Computed values

PBEsol+DMFT run on FeCo3Ni2 (P3m1), (11-20) surface, 4.9 Å film finished: maximum dynamically screened moment of a d shell in the paramagnetic state = 2.657 Bohr magnetons, largest unscreened (instantaneous) d-shell local moment = 2.848 Bohr magnetons
GGA-PBEsol run on WC-type ruthenium monoboride, Cd at the Ru position (Cd_Ru), substitution level 1/18 finished: substitutional energy = 4.25 eV
BEEF-vdW run on NiAgSe3 (C2/m), (010) surface, 17.3 Å film finished: electronic density of states near the Fermi level (within about 0.2 eV) = 0.609 states/eV per atom
r2SCAN+SOC run on ZrIr2(001) surface (I4_1/amd, no. 141), t_film = 6.2 Å (remark: doubtful: it includes the strain energy of another functional's geometry) finished: surface energy = 2.54 J/m2
GGA-PBEsol run on CoPt(10-10) surface (P-3m1, no. 164), t_film = 9.2 Å (remark: doubtful: the cells may differ in a second way, such as a distortion that only some of them made, so their differences needn't come from the stated change) finished: electronic density of states near the Fermi level (within about 0.2 eV) = 1.046 states/eV per atom, DOS spin polarization near EF = -45.20 %, maximum local spin moment = 1.954 Bohr magnetons
r²SCAN run on ordered ZnS0.5Se0.5 (Pmc2_1, no. 26), neutral interstitial Cu atom (Cu_i), calculated in a cell of 32 atoms finished: computed largest spacing between adjacent energy levels near the Fermi level = 1.793 eV, computed E_gap (HOMO-LUMO) = 0.000 eV
r²SCAN run on ordered BaMgSi0.5Ge0.5 (Pmc2_1, no. 26) finished: Voigt–Reuss–Hill shear modulus = 21.88 GPa, VRH Young's modulus = 54.06 GPa, energy of mixing ΔE_mix (reference states: BaMgSi and BaMgGe, both in space group Pnma) = 0.146 meV atom⁻¹, νH = 0.235, longitudinal acoustic velocity (polycrystalline average) = 3.889 km s⁻¹, polycrystalline transverse sound velocity = 2.288 km s⁻¹
DFT-LDA run on CsLiPbSe2, (001) film, about 10 Å thick (on the ordered crystal's own axes), with K for the outermost Cs finished: electron affinity (EA) = 2.89 eV
GGA-PBEsol run on Ca2Cu3O5 (Cmmm, no. 65) finished: formation enthalpy = -1.61 eV/atom
GGA-PBEsol run on Pt2Sn3 (R-3c) finished: electronic density of states near the Fermi level (within about 0.4 eV) = 0.420 states/eV per atom
HLE17 run on Cr2Ag2SbS6 (C2/m) finished: magnetization M = 0.45 μB per atom
mBEEF run on YCu4AlGa (I-4m2, no. 119) finished: electronic density of states near the Fermi level (within about 0.4 eV) = 0.330 states/eV per atom